vdW-DF2 predicts that a substitutional lead impurity at the thallium site (PbTl) (site 2 of 2) in AuTlSb (Pna2<sub>1</sub>, #33) (1/8 substitution) has a density of states within about 0.4 eV of the Fermi energy of 0.431 states/eV per atom.